r2SCAN+SOC run on BaIr8P4 (I4/m), (110) surface, 22.0 Å film finished: calculated band gap = 0.0 eV